Calculated properties

## C₁₈H₁₄F₂N₂Si (No. 2)
r2SCAN+SOC results
spin-orbit-induced spin splitting in the valence band: 0.00 meV
k-linear spin-splitting coefficient of the valence band: 0.00 eV Å
conduction-band spin splitting: 0.00 meV
spin-splitting coefficient α for conduction electrons: 0.00 eV Å

## BaTa₂O₃(PO₄)₂ (No. 166)
r2SCAN+SOC results
spin-orbit-induced spin splitting in the valence band: 0.00 meV
k-linear spin-splitting coefficient of the valence band: 0.00 eV Å
conduction-band split-off energy: 0.44 eV
conduction-band spin splitting: 0.00 meV
spin-splitting coefficient α for conduction electrons: 0.00 eV Å

## SrY₂PtO₆ (No. 14)
r2SCAN+SOC results
spin-orbit-induced spin splitting in the valence band: 0.00 meV
k-linear spin-splitting coefficient of the valence band: 0.00 eV Å
conduction-band spin splitting: 0.00 meV
spin-splitting coefficient α for conduction electrons: 0.00 eV Å

## La₂B₄O₉ (No. 2)
r2SCAN+SOC results
spin-orbit-induced spin splitting in the valence band: 0.00 meV
k-linear spin-splitting coefficient of the valence band: 0.00 eV Å
conduction-band spin splitting: 0.00 meV
spin-splitting coefficient α for conduction electrons: 0.00 eV Å

## K₂PbZn₂S₄ (No. 12)
r2SCAN+SOC results
spin-orbit-induced spin splitting in the valence band: 0.00 meV
k-linear spin-splitting coefficient of the valence band: 0.00 eV Å
conduction-band spin splitting: 0.00 meV
spin-splitting coefficient α for conduction electrons: 0.00 eV Å

## CsPb₃Br₇ (No. 12)
r2SCAN+SOC results
spin-orbit-induced spin splitting in the valence band: 0.00 meV
k-linear spin-splitting coefficient of the valence band: 0.00 eV Å
conduction-band spin splitting: 0.00 meV
spin-splitting coefficient α for conduction electrons: 0.00 eV Å

## C₈H₂₄O₁₂Si₈ (No. 148)
r2SCAN+SOC results
spin-orbit-induced spin splitting in the valence band: 0.00 meV
k-linear spin-splitting coefficient of the valence band: 0.00 eV Å
conduction-band spin splitting: 0.00 meV
spin-splitting coefficient α for conduction electrons: 0.00 eV Å

## BiSbTeO6 (P-31c)
r2SCAN+SOC results
spin-orbit-induced spin splitting in the valence band: 0.00 meV
k-linear spin-splitting coefficient of the valence band: 0.00 eV Å
conduction-band spin splitting: 0.00 meV
spin-splitting coefficient α for conduction electrons: 0.00 eV Å

## AlSiPo (No. 166)
r2SCAN+SOC results
spin-orbit-induced spin splitting in the valence band: 0.00 meV
k-linear spin-splitting coefficient of the valence band: 0.00 eV Å
conduction-band spin splitting: 0.00 meV
spin-splitting coefficient α for conduction electrons: 0.00 eV Å

## Cs3RbF4 (I4/mmm)
r2SCAN+SOC results
spin-orbit-induced spin splitting in the valence band: 0.00 meV
k-linear spin-splitting coefficient of the valence band: 0.00 eV Å
conduction-band spin splitting: 0.00 meV
spin-splitting coefficient α for conduction electrons: 0.00 eV Å

## TlLuS₂ (No. 166)
r2SCAN+SOC results
spin-orbit-induced spin splitting in the valence band: 0.00 meV
k-linear spin-splitting coefficient of the valence band: 0.00 eV Å
conduction-band spin splitting: 0.00 meV
spin-splitting coefficient α for conduction electrons: 0.00 eV Å

## CsRbHgBr4 (P21/m)
r2SCAN+SOC results
spin-orbit-induced spin splitting in the valence band: 0.00 meV
k-linear spin-splitting coefficient of the valence band: 0.00 eV Å
conduction-band spin splitting: 0.00 meV
spin-splitting coefficient α for conduction electrons: 0.00 eV Å